Relaxed structures from a DFT study of interstitial Si near the interface of SiO2 on Si3N4

They can include metastable forms and reference structures, such as a clean host or a free molecule. Learned potentials proposed many of the starting structures, and made any amorphous part.

A periodic cell (H11N81O75Si98, charge +4), relaxed in r2SCAN:
265
Lattice="11.3 0 0 0 11.3 0 0.0291 0.0511 25.4063" pbc="T T T"
O 6.292 10.13 0.132
Si 6.858 8.612 0.231
O 8.968 5.912 0.349
N 1.791 6.472 0.327
Si 3.211 9.731 0.328
O 10.489 10.575 0.313
N 10.709 7.86 0.423
Si 9.641 2.238 0.666
O 4.972 5.921 0.79
N 4.178 8.357 0.817
O 11.082 2.947 0.937
N 1.665 9.272 0.872
Si 1.147 2.008 1.054
Si 6.097 4.789 1.071
N 3.775 11.142 1.106
N 8.297 3.078 1.244
Si 3.467 3.815 1.316
Si 5.509 10.905 1.276
Si 10.005 6.601 1.386
N 6.255 1.034 1.602
O 2.549 2.526 1.674
N 5.076 3.505 1.723
N 9.267 0.864 1.836
N 6.63 7.955 1.829
Si 1.532 6.131 1.949
Si 10.62 11.11 1.87
Si 7.767 1.579 2.041
N 11.206 5.509 1.982
N 0.664 0.878 2.22
N 2.716 4.96 2.329
N 7.103 5.264 2.415
Si 5.029 8.401 2.37
Si 1.303 9.19 2.573
Si 5.516 2.151 2.718
Si 8.032 3.869 2.743
N 5.204 10.041 2.799
Si 7.404 6.897 2.916
N 9.149 7.068 2.915
H 10.266 9.043 2.933
N 10.977 9.763 2.858
Si 3.76 11.017 2.896
N 1.49 7.539 3.063
N 7.085 2.537 3.388
Si 10.984 4.623 3.428
H 3.672 6.831 3.458
N 2.385 10.177 3.512
N 4.312 1.257 3.64
N 0.874 3.435 3.744
N 9.471 3.884 3.698
N 4.433 7.453 3.692
Si 0.704 1.703 3.824
Si 2.388 4.242 3.843
H 9.683 1.565 3.865
N 10.456 1.324 4.465
Si 9.695 6.74 4.548
N 11.184 5.996 4.642
N 6.867 7.23 4.609
N 2.44 5.67 4.731
Si 1.368 6.922 4.707
N 1.949 1.145 4.909
N 3.433 3.515 4.995
Si 3.525 1.852 5.106
Si 1.893 10.716 5.087
H 7.395 2.399 5.188
Si 5.249 7.132 5.162
N 8.55 5.526 5.287
Si 9.047 3.897 5.394
N 0.33 10.395 5.67
Si 10.284 0.3 5.761
N 8.041 2.658 5.947
N 9.274 7.796 5.857
Si 3.305 4.966 5.963
Si 7.827 6.84 6.001
N 4.871 5.641 6.051
N 1.861 7.705 6.202
N 3.085 10.149 6.231
H 10.925 4.896 6.265
N 8.922 10.687 6.281
H 5.561 10.627 6.448
N 10.228 4.224 6.588
N 5.074 8.225 6.552
N 4.189 1.524 6.684
Si 3.349 8.534 6.774
Si 9.312 9.1 6.914
Si 4.292 11.127 6.981
N 10.752 0.869 7.279
N 2.275 5.174 7.37
N 7.011 6.548 7.448
Si 0.375 10.647 7.369
Si 7.45 2.479 7.546
Si 5.797 5.257 7.473
N 6.057 3.536 7.656
Si 1.825 6.804 7.729
N 7.712 9.162 7.764
Si 7.987 10.904 7.759
N 6.799 0.864 7.933
Si 6.355 8.133 7.902
N 10.766 9.31 7.962
Si 4.662 2.541 8.091
N 1.633 0.22 8.157
Si 10.215 3.826 8.246
N 0.547 3.192 8.254
N 3.18 7.701 8.314
Si 0.524 1.502 8.394
N 8.911 2.739 8.495
Si 1.958 4.083 8.636
N 4.22 10.842 8.709
N 3.24 3.075 8.876
N 4.892 5.542 8.874
N 0.593 6.966 8.933
N 8.892 11.201 9.196
Si 5.662 0.373 9.259
Si 0.246 8.619 9.306
Si 2.604 10.979 9.446
N 10.187 4.918 9.548
Si 4.3 7.023 9.463
N 5.622 8.152 9.487
Si 9.392 1.51 9.607
H 5.247 4.979 9.641
N 5.09 1.866 9.714
N 1.712 9.545 9.871
N 11.092 1.325 9.961
H 9.329 4.921 10.085
N 1.686 4.825 10.167
Si 0.235 5.761 10.193
N 6.484 10.654 10.307
Si 3.567 2.307 10.431
N 2.41 1.007 10.682
Si 8.063 11.199 10.698
N 10.905 8.703 10.891
Si 5.88 9.151 10.87
N 8.434 1.607 10.999
N 3.836 6.512 11.043
H 8.782 7.079 11.031
Si 0.654 0.898 11.382
Si 2.913 5.027 11.36
Si 1.171 9.229 11.477
N 3.675 3.495 11.714
N 11.151 6.268 11.82
Si 9.958 7.564 11.765
N 4.472 9.193 11.923
O 7.056 8.757 11.952
N 8.726 10.781 12.246
Si 3.757 7.661 12.326
N 0.936 10.703 12.27
N 2.026 8.033 12.426
Si 9.092 1.202 12.512
N 10.795 1.647 12.601
O 2.213 5.42 12.783
O 5.632 4.762 12.928
Si 1.133 6.616 12.92
Si 7.459 9.959 13.02
N 6.108 11.086 13.05
Si 4.553 3.559 13.253
N 9.631 8.184 13.325
Si 4.624 10.273 13.321
H 10.177 9.024 13.497
O 3.26 11.129 13.537
O 5.425 2.261 13.596
O 8.067 1.66 13.706
N 4.656 7.065 13.764
Si 1.69 10.786 13.794
Si 6.024 5.98 13.913
O 7.465 6.778 13.934
Si 6.528 1.172 13.976
Si 0.137 1.953 14.137
O 1.231 3.134 14.185
O 0.813 6.87 14.506
Si 8.444 7.963 14.537
O 0.933 0.621 14.619
O 3.64 3.782 14.626
O 1.441 9.471 14.687
N 7.601 9.463 14.671
N 4.872 9.573 14.907
O 10.32 2.273 15.243
Si 4.527 7.955 15.228
O 6.186 5.187 15.34
Si 2.284 3.322 15.411
Si 1.496 8.041 15.391
O 6.409 0.558 15.493
Si 6.317 10.219 15.637
O 3.03 7.703 15.819
O 9.167 7.76 15.973
O 2.444 1.901 16.246
O 5.546 7.4 16.405
O 1.587 4.408 16.474
Si 6.342 5.995 16.716
Si 10.307 1.995 16.828
O 10.485 5.727 16.857
O 0.813 8.191 16.861
O 0.115 0.892 17.243
O 8.803 1.582 17.164
Si 9.321 6.78 17.244
O 6.19 9.953 17.244
Si 1.722 0.899 17.349
Si 0.258 4.66 17.42
O 7.818 6.14 17.357
O 2.025 10.541 17.47
O 10.738 3.306 17.663
O 5.475 5.173 17.796
Si 1.196 9.264 17.997
Si 3.279 6.699 18.317
O 4.691 2.8 18.356
Si 8.012 1.794 18.543
O 7.308 3.266 18.575
Si 5.878 10.773 18.609
O 6.863 0.716 18.699
O 2.285 1.54 18.727
Si 5.831 3.884 18.72
O 9.731 7.491 18.665
O 4.411 0.151 18.757
O 11.188 9.655 18.808
O 0.7 5.211 18.897
Si 3.852 1.629 19.118
O 2.208 8.107 19.064
Si 10.013 8.805 19.585
O 9.073 1.507 19.715
O 8.609 9.55 19.802
O 6.066 9.809 19.907
O 3.72 6.537 20.093
O 5.737 4.604 20.176
Si 0.686 4.918 20.507
O 3.942 2.123 20.656
O 1.815 3.783 20.686
Si 2.363 7.461 20.662
Si 7.386 9.828 20.856
Si 4.868 5.543 21.116
O 1.258 6.388 21.058
O 10.691 8.718 21.071
Si 8.956 0.981 21.242
O 10.597 4.5 21.242
Si 3.095 3.203 21.494
O 7.654 11.314 21.478
O 10.229 0.047 21.588
O 2.849 8.518 21.724
O 3.909 4.565 21.932
O 5.688 6.626 21.915
O 7.273 8.694 22.007
O 8.918 2.385 22.053
Si 10.84 9.969 22.149
O 1.116 10.318 22.387
Si 10.005 3.519 22.461
O 2.639 2.436 22.803
Si 6.781 7.406 22.87
O 11.271 2.664 22.963
Si 2.168 9.282 23.022
O 8.014 6.416 23.224
O 10.12 9.449 23.486
Si 1.381 2.915 23.676
O 9.329 4.32 23.697
O 1.434 4.6 23.724
O 1.275 8.172 23.787
O 3.657 6.531 23.981
O 3.24 9.858 24.078
Si 8.299 5.34 24.425
N 6.084 7.773 24.384
Si 2.518 5.486 24.568
H 9.567 1.773 24.711
O 1.481 1.855 24.898
O 6.887 4.748 25.009
Si 4.675 7.155 25.127
Si 9.942 9.257 25.077
O 3.337 4.222 25.172
O 8.427 8.854 25.322
Si 1.064 7.991 25.383

A periodic cell (H11N81O75Si98), relaxed in r2SCAN:
265
Lattice="11.3 0 0 0 11.3 0 0.0291 0.0511 25.4063" pbc="T T T"
O 6.288 10.146 0.142
Si 6.858 8.626 0.247
N 1.783 6.47 0.341
Si 3.201 9.741 0.328
O 10.5 10.583 0.314
O 8.983 5.899 0.39
N 10.702 7.865 0.433
Si 9.624 2.249 0.68
O 4.975 5.932 0.8
N 4.176 8.371 0.816
O 11.083 2.936 0.919
N 1.663 9.27 0.89
Si 1.152 2.006 1.054
Si 6.107 4.81 1.095
N 3.768 11.155 1.103
N 8.301 3.1 1.288
Si 3.47 3.826 1.328
Si 5.502 10.917 1.29
Si 10.001 6.618 1.42
N 6.26 1.045 1.619
O 2.551 2.534 1.676
N 5.079 3.517 1.733
N 9.255 0.864 1.821
N 6.621 7.965 1.832
Si 10.613 11.122 1.88
N 11.198 5.504 2
Si 1.519 6.129 1.964
Si 7.771 1.598 2.075
N 0.671 0.876 2.216
N 2.709 4.961 2.337
N 7.1 5.286 2.437
Si 5.023 8.416 2.377
Si 1.294 9.191 2.586
Si 5.514 2.161 2.731
Si 8.033 3.897 2.8
N 5.202 10.054 2.807
N 9.146 7.111 2.907
N 10.97 9.769 2.857
Si 3.753 11.02 2.897
Si 7.391 6.929 2.957
H 10.257 9.054 2.959
N 1.469 7.539 3.076
N 7.073 2.551 3.413
Si 10.977 4.611 3.453
H 3.624 6.875 3.471
N 2.379 10.179 3.517
N 4.304 1.265 3.64
N 0.875 3.421 3.741
N 9.488 3.843 3.733
N 4.399 7.482 3.689
Si 0.703 1.69 3.83
Si 2.379 4.239 3.853
H 9.717 1.855 4.09
N 10.459 1.274 4.446
Si 9.657 6.714 4.541
N 11.16 5.989 4.642
N 6.825 7.38 4.586
N 2.416 5.665 4.735
Si 1.339 6.914 4.726
N 1.953 1.137 4.907
N 3.432 3.52 4.994
Si 3.52 1.858 5.112
N 8.436 5.547 5.118
Si 1.89 10.71 5.101
H 7.414 2.45 5.204
Si 5.241 7.204 5.16
Si 9.029 4.011 5.455
N 0.324 10.397 5.669
Si 10.279 0.299 5.778
Si 7.786 6.839 5.927
N 9.269 7.77 5.854
N 8.068 2.696 5.958
Si 3.309 4.983 5.963
N 4.871 5.658 6.018
N 1.846 7.697 6.211
N 3.075 10.136 6.234
N 8.917 10.671 6.271
H 10.86 4.983 6.363
H 5.557 10.671 6.398
N 10.18 4.286 6.648
N 5.063 8.269 6.555
N 4.176 1.526 6.685
Si 3.352 8.516 6.794
Si 9.295 9.075 6.899
Si 4.289 11.122 6.962
N 10.74 0.845 7.308
N 2.279 5.162 7.373
Si 5.797 5.26 7.431
N 7.006 6.546 7.402
Si 0.36 10.631 7.376
Si 7.473 2.478 7.549
N 6.067 3.533 7.646
Si 1.823 6.786 7.74
N 7.697 9.153 7.749
Si 7.983 10.889 7.748
N 6.8 0.861 7.913
Si 6.329 8.128 7.855
N 10.762 9.28 7.953
N 1.637 0.197 8.143
Si 4.677 2.543 8.088
Si 10.256 3.785 8.241
N 0.59 3.148 8.268
N 3.163 7.682 8.32
Si 0.537 1.484 8.407
N 8.931 2.705 8.504
Si 1.958 4.054 8.632
N 4.225 10.832 8.69
N 4.903 5.532 8.844
N 3.268 3.08 8.882
N 0.581 6.943 8.944
Si 5.668 0.364 9.233
N 8.886 11.162 9.184
Si 0.243 8.6 9.303
Si 4.295 7.006 9.433
Si 2.604 10.956 9.432
N 5.615 8.137 9.462
Si 9.412 1.459 9.59
N 10.219 4.847 9.588
H 5.269 4.973 9.608
N 5.103 1.853 9.709
N 1.702 9.537 9.868
N 11.096 1.261 9.971
H 9.363 4.83 10.123
N 1.702 4.816 10.167
Si 0.243 5.73 10.206
N 6.477 10.641 10.288
Si 3.572 2.288 10.419
N 2.423 0.98 10.668
Si 8.06 11.174 10.673
Si 5.866 9.137 10.836
N 10.909 8.685 10.893
N 8.441 1.576 10.982
N 3.852 6.487 11.019
H 8.799 7.054 11.046
Si 0.658 0.854 11.376
Si 2.923 5.013 11.351
Si 1.182 9.207 11.468
N 3.669 3.47 11.71
N 11.167 6.247 11.841
Si 9.979 7.543 11.772
O 7.039 8.739 11.924
N 4.459 9.19 11.893
N 8.713 10.749 12.226
Si 3.774 7.639 12.295
N 0.958 10.67 12.284
N 2.043 8.006 12.401
Si 9.088 1.164 12.492
N 10.79 1.586 12.596
O 2.234 5.407 12.783
O 5.626 4.73 12.89
Si 1.154 6.607 12.935
Si 7.438 9.94 12.992
N 6.094 11.075 13.017
Si 4.541 3.541 13.247
N 9.644 8.178 13.325
Si 4.612 10.265 13.298
H 10.189 9.017 13.498
O 3.268 11.154 13.523
O 5.418 2.246 13.595
O 8.053 1.633 13.678
N 4.721 7.054 13.686
O 7.521 6.738 13.846
Si 1.712 10.748 13.809
Si 6.068 5.95 13.864
Si 6.517 1.148 13.955
Si 0.121 1.875 14.134
O 1.232 3.039 14.165
O 0.834 6.878 14.515
Si 8.434 7.948 14.512
O 0.894 0.538 14.644
O 3.619 3.754 14.616
N 7.58 9.444 14.636
O 1.569 9.42 14.692
N 4.859 9.56 14.878
O 10.26 2.195 15.19
Si 4.597 7.917 15.172
O 6.282 5.104 15.257
Si 2.266 3.268 15.411
Si 1.575 8 15.441
O 6.4 0.531 15.467
Si 6.301 10.19 15.627
O 3.111 7.558 15.714
O 9.121 7.778 15.966
O 5.825 7.389 16.131
O 2.464 1.842 16.223
O 1.502 4.295 16.452
Si 6.436 5.95 16.626
Si 10.228 2.024 16.791
O 10.583 5.843 16.804
O 0.923 8.219 16.897
O 8.745 1.546 17.157
Si 9.349 6.79 17.223
O 6.18 9.953 17.234
O 0.09 1.015 17.269
O 7.9 6.033 17.306
Si 1.694 0.914 17.363
Si 0.221 4.672 17.414
O 10.514 3.415 17.516
O 1.96 10.59 17.497
O 5.512 5.127 17.655
Si 3.655 6.709 18.111
Si 1.211 9.273 18.104
O 4.677 2.796 18.328
Si 7.958 1.78 18.539
O 7.262 3.251 18.594
Si 5.821 10.747 18.608
O 4.371 0.164 18.74
O 6.821 0.691 18.702
O 2.259 1.595 18.725
Si 5.787 3.911 18.694
O 9.672 7.507 18.657
O 11.063 9.711 18.687
O 0.467 5.066 18.95
Si 3.829 1.65 19.105
O 2.023 8.426 19.279
Si 9.974 8.851 19.533
O 9.026 1.508 19.715
O 8.555 9.572 19.783
O 6.02 9.839 19.942
O 5.665 4.676 20.108
O 3.798 6.621 20.339
Si 0.689 4.95 20.529
O 3.936 2.13 20.646
Si 2.398 7.487 20.578
O 1.821 3.814 20.742
Si 7.355 9.835 20.858
O 1.248 6.423 21
O 10.636 8.769 21.031
Si 4.832 5.601 21.132
Si 8.937 0.992 21.245
O 10.62 4.528 21.34
Si 3.119 3.228 21.501
O 7.644 11.317 21.503
O 10.217 0.073 21.6
O 2.826 8.484 21.775
O 3.991 4.516 21.987
O 5.819 6.489 22.011
O 7.264 8.695 22.012
O 8.923 2.396 22.058
Si 10.818 9.976 22.136
O 1.086 10.314 22.406
Si 10.014 3.524 22.496
O 2.642 2.426 22.796
Si 6.822 7.395 22.894
O 11.261 2.647 23.018
Si 2.148 9.258 23.008
O 8.105 6.486 23.304
O 10.095 9.456 23.482
Si 1.395 2.907 23.676
O 9.311 4.3 23.738
O 1.442 4.592 23.745
O 1.241 8.178 23.811
O 3.659 6.542 24
O 3.202 9.864 24.085
N 6.099 7.784 24.397
Si 8.319 5.355 24.461
Si 2.524 5.493 24.577
H 9.518 1.802 24.722
O 1.512 1.853 24.905
O 6.896 4.771 25.028
Si 4.685 7.169 25.134
Si 9.947 9.265 25.079
O 3.349 4.234 25.184
Si 1.059 7.993 25.399
O 8.428 8.886 25.352

A periodic cell (H11N81O75Si98, charge +1, net moment 1 μB), relaxed in r2SCAN:
265
Lattice="11.3 0 0 0 11.3 0 0.0291 0.0511 25.4063" pbc="T T T"
O 6.306 10.248 0.114
N 1.851 6.447 0.242
Si 7.052 8.838 0.231
O 8.575 9.118 0.221
Si 5.271 7.297 0.347
Si 3.218 9.745 0.311
O 10.684 10.669 0.324
O 9.052 5.874 0.357
N 10.755 7.88 0.408
Si 9.616 2.219 0.665
O 5.042 5.79 0.684
O 11.068 2.903 0.925
N 4.193 8.422 0.939
N 1.704 9.247 0.874
Si 1.123 1.95 1.047
Si 6.208 4.665 1
N 3.781 11.164 1.092
Si 3.492 3.84 1.192
N 8.304 3.088 1.292
Si 5.503 10.989 1.276
Si 10.045 6.633 1.383
O 2.55 2.553 1.475
N 6.284 1.084 1.614
N 5.094 3.475 1.634
N 6.51 7.898 1.71
N 9.258 0.836 1.818
Si 1.589 6.13 1.898
Si 10.659 11.146 1.915
N 11.251 5.532 1.967
Si 7.791 1.595 2.105
N 0.701 0.892 2.283
N 2.768 4.951 2.268
N 7.115 5.261 2.368
Si 5.016 8.562 2.511
Si 1.331 9.194 2.566
Si 5.521 2.191 2.716
Si 8.065 3.899 2.8
N 9.129 7.135 2.842
N 11.004 9.759 2.849
N 5.273 10.176 2.835
Si 7.386 6.873 2.926
H 10.285 9.048 2.929
Si 3.753 11.086 2.891
N 1.534 7.541 3.033
N 7.077 2.578 3.418
Si 11.014 4.642 3.426
H 3.482 7.177 3.523
N 2.411 10.196 3.503
N 4.286 1.328 3.609
N 0.917 3.454 3.705
N 9.521 3.876 3.719
N 4.382 7.579 3.739
Si 2.431 4.266 3.801
Si 0.718 1.732 3.856
H 9.736 1.942 4.118
N 10.463 1.33 4.45
Si 9.656 6.761 4.495
N 6.8 7.4 4.515
N 11.16 6.038 4.598
N 2.433 5.689 4.685
Si 1.353 6.933 4.698
N 1.97 1.165 4.912
N 3.458 3.555 4.971
N 8.423 5.592 5.041
Si 3.527 1.897 5.113
Si 1.898 10.737 5.096
H 7.419 2.506 5.195
Si 5.236 7.227 5.182
Si 9.034 4.07 5.443
N 0.325 10.436 5.645
Si 10.273 0.335 5.766
N 9.253 7.817 5.799
N 8.074 2.756 5.944
Si 3.304 5.015 5.94
Si 7.781 6.879 5.88
N 4.867 5.689 6.007
N 1.865 7.721 6.178
N 3.083 10.165 6.223
N 8.909 10.707 6.246
H 10.821 5.101 6.385
H 5.558 10.701 6.393
N 5.078 8.304 6.553
N 4.19 1.56 6.671
N 10.146 4.395 6.653
Si 3.361 8.549 6.789
Si 9.293 9.112 6.872
Si 4.292 11.156 6.958
N 10.73 0.877 7.291
N 2.274 5.2 7.34
Si 5.798 5.293 7.422
N 7.009 6.579 7.357
Si 0.357 10.669 7.358
Si 7.474 2.518 7.535
N 6.068 3.571 7.627
Si 1.823 6.822 7.723
N 7.704 9.183 7.728
Si 7.983 10.924 7.735
N 6.801 0.899 7.898
Si 6.341 8.16 7.854
N 10.759 9.31 7.917
N 1.635 0.244 8.114
Si 4.68 2.582 8.076
N 0.582 3.194 8.223
Si 10.248 3.834 8.231
N 3.165 7.713 8.308
Si 0.531 1.53 8.381
N 8.933 2.744 8.479
Si 1.954 4.093 8.604
N 4.219 10.872 8.681
N 4.912 5.574 8.837
N 3.266 3.122 8.854
N 0.57 6.982 8.912
Si 5.665 0.403 9.226
N 8.887 11.194 9.168
Si 0.229 8.638 9.281
Si 4.299 7.045 9.436
Si 2.59 11.004 9.414
N 5.622 8.173 9.455
Si 9.403 1.497 9.569
N 10.211 4.888 9.576
H 5.277 5.013 9.599
N 5.099 1.894 9.692
N 1.682 9.586 9.84
N 11.087 1.316 9.94
N 1.703 4.867 10.132
H 9.384 4.819 10.152
Si 0.236 5.772 10.183
N 6.472 10.674 10.275
Si 3.566 2.335 10.399
N 2.409 1.036 10.639
Si 8.056 11.21 10.658
Si 5.863 9.171 10.837
N 10.885 8.73 10.867
N 8.424 1.617 10.952
N 3.863 6.529 11.026
H 8.777 7.09 10.999
Si 0.639 0.917 11.348
Si 2.916 5.06 11.328
Si 1.156 9.263 11.444
N 3.668 3.52 11.685
Si 9.949 7.579 11.738
N 11.143 6.288 11.808
O 7.044 8.781 11.914
N 4.463 9.209 11.905
N 0.947 10.738 12.245
N 8.707 10.801 12.215
Si 3.743 7.679 12.311
N 2.014 8.044 12.347
Si 9.063 1.223 12.471
N 10.768 1.652 12.56
O 2.202 5.449 12.745
O 5.598 4.799 12.929
Si 1.131 6.654 12.895
Si 7.435 9.988 12.981
N 6.082 11.111 13.011
Si 4.515 3.598 13.234
N 9.595 8.182 13.299
Si 4.607 10.294 13.305
H 10.161 9.001 13.502
O 3.284 11.222 13.484
O 8.011 1.696 13.639
O 5.373 2.295 13.606
N 4.585 7.087 13.783
Si 1.72 10.848 13.758
Si 6.484 1.196 13.943
Si 5.964 6.006 13.944
O 7.407 6.798 13.91
Si 0.083 1.964 14.102
O 1.125 3.192 14.157
O 0.835 6.935 14.477
Si 8.393 7.979 14.504
O 0.925 0.66 14.592
O 3.56 3.873 14.559
O 1.589 9.483 14.566
N 7.572 9.49 14.62
N 4.842 9.589 14.892
O 10.182 2.218 15.132
Si 4.47 7.972 15.268
Si 2.205 3.433 15.357
O 6.149 5.19 15.351
Si 1.477 8.117 15.397
O 6.38 0.572 15.454
Si 6.303 10.227 15.606
O 2.983 7.74 15.909
O 9.099 7.807 15.941
O 2.455 2.033 16.165
O 1.464 4.441 16.439
O 5.569 7.405 16.355
Si 10.131 2.129 16.738
Si 6.316 5.989 16.747
O 0.609 8.472 16.699
O 10.607 5.986 16.941
O 8.717 1.507 17.145
Si 9.297 6.876 17.242
O 6.269 9.944 17.202
O 1.813 10.799 17.191
Si 1.664 1.114 17.268
O 0.069 1.268 17.269
O 7.833 6.143 17.32
O 10.335 3.573 17.394
Si 0.172 4.717 17.422
O 5.516 5.146 17.841
Si 1.025 9.543 17.857
Si 7.913 1.704 18.525
O 7.279 3.195 18.544
O 4.325 0.165 18.602
O 4.659 2.865 18.634
Si 3.639 8.293 18.616
O 10.951 9.89 18.647
Si 5.751 10.686 18.562
O 6.757 0.641 18.713
O 2.256 1.663 18.67
O 9.628 7.61 18.659
Si 5.866 3.921 18.824
O 2.072 8.79 18.838
O 0.648 4.87 18.959
Si 3.797 1.594 19.146
Si 9.951 8.945 19.518
O 8.961 1.417 19.719
O 8.504 9.591 19.82
O 5.953 9.819 19.944
O 5.997 4.609 20.286
Si 0.764 4.738 20.558
O 3.799 1.723 20.757
O 3.823 6.114 20.798
O 1.977 3.714 20.909
Si 7.284 9.787 20.867
O 10.64 8.809 21
O 1.194 6.207 21.14
Si 8.856 0.92 21.25
O 10.655 4.27 21.258
Si 5.034 5.222 21.409
O 10.18 0.063 21.604
Si 3.192 2.92 21.647
O 7.582 11.237 21.574
Si 2.623 6.707 21.703
O 2.829 8.323 21.823
O 7.155 8.578 21.968
O 8.799 2.329 22.061
O 4.354 3.942 22.134
Si 10.844 9.992 22.111
O 1.134 10.321 22.337
Si 9.995 3.358 22.447
O 5.842 6.224 22.386
O 2.579 2.223 22.947
O 11.17 2.357 22.927
Si 6.88 7.314 22.952
Si 2.175 9.263 22.97
O 2.836 6.107 23.203
O 8.24 6.503 23.312
O 10.124 9.509 23.499
Si 1.233 2.586 23.724
O 9.401 4.242 23.684
O 1.202 8.257 23.792
O 1.139 4.204 24.072
O 3.244 9.832 24.072
Si 8.437 5.311 24.41
Si 2.276 5.299 24.466
N 6.321 7.851 24.504
H 9.475 1.778 24.711
O 1.3 1.51 24.935
O 7.005 4.712 24.948
O 3.415 4.312 25.055
Si 10.108 9.364 25.102
Si 1.113 7.977 25.363
